Computed values

- Hf$_{2}$Ta$_{5}$Ag in P4/mmm: DFT (r2SCAN) magnetization M 0.00 Bohr magnetons per atom
- BaSnS$_{3}$ in Pnma: HSE06+D3 cell volume per atom 23.4 A^3/atom